Computed values

RPBE//r2SCAN+rVV10 run on bare a-Al2O3, reaction Al* + 3 HCl(g) + NH3(g) → Al vacancy holding 3 H + AlCl3(NH3)(g) at a top Al atom (originally bonded to 3 O), 1.11 nm² slab cell (remark: not checked against measurements; one patch of a glass that a learned potential made) finished: overall ΔE per removed atom = -3.15 eV
PBE0-D3(BJ)/SMD//B3LYP-D4 run on reaction of Sn(OH)2(CH3)(OSn(OH)2(CH3)) with HF in water to yield SnF(OH)2(CH3) and Sn(OH)3(CH3), un-ionized molecules at 1 M in pure water, without explicit solvation (remark: checked against only a few measurements; the continuum hydrates HF too weakly) finished: reaction Gibbs energy ΔrG at 25 °C = -45.8 kJ mol⁻¹
B2GP-PLYP-D3(BJ)//ωB97X-D3(BJ) run on gas-phase dissociation GaMe(OMe) → Ga(OMe) + CH3 (remark: not checked against measurements) finished: bond dissociation energy at 0 K = 0.86 eV
r2SCAN+rVV10 run on Ca-doped polar orthorhombic ZrO2 (Pca2₁) with Ca on 3.12% of cation sites and charge-compensating vacancies on 1.56% of O sites, (001) film, -3% biaxial strain, Zr31CaO63 SQS cell, homogeneous polarization switching via Pbcm with O crossing the cation planes finished: average relative displacement of anions and cations on polarization reversal = 0.684 Å, path-averaged dynamical charge of the anion = -1.92 e